{"formula": "AgPS", "sg": "Pnma", "case": "external pressure of 0.5 GPa", "xc": "hybrid DFT (HSE06)", "distance from P to its farthest first-shell neighbor [Å]": 2.436, "relative volume variation [%]": -0.855}
{"formula": "Y2ZnIn", "sg": "Imm2", "xc": "BEEF-vdW", "volume per atom [Å^3/atom]": 25.3}
{"formula": "Ni3Au2AgIn2", "sg": "Amm2", "xc": "PET-OMat-S (machine-learned potential)", "lowest zone-centre optic mode frequency (negative when imaginary) [cm-1]": 61.30}
{"formula": "VPt2Te6", "sg": "P-3m1", "xc": "HSEsol", "max. atomic spin moment ms [Bohr magnetons]": 2.028}